crystal; system; theory; remark; quadrupole coupling C_Q of ⁷¹Ga [MHz]
low-density non-crystalline InGaZnO4 (mass density 4.75 g/cm³); "Ga atom (bonded to 4 O; 3.22 Å from the defect) at interstitial H (charge -1; as H on metal; nearest metals Ga at 1.6 Å, Zn at 2.1 Å, Ga at 3.2 Å, Zn at 3.4 Å and In at 3.7 Å)"; LAK on r2SCAN geometries; "such values missed their lab check; a learned potential made the glass; usually not the lowest form at this charge; the sign means little, as η is near 1"; 14.5